DFT (PBEsol) gives the (001) surface of rock-salt NaCl in Fm-3m (11.2 Å film) a surface energy γ of 0.17 J m-2. Measurements on the (001) surface of NaCl (Fm-3m) find a surface energy of 0.3 J/m² ((001) face, extrapolated to 0 K, cleavage or contact angle).
PET-OMAD-S (machine-learned potential) predicts that the (010) surface plane of ordered W0.2Mo0.8 in Fmmm (4.4 Å thin film) has a surface energy γ of 2.98 J m-2.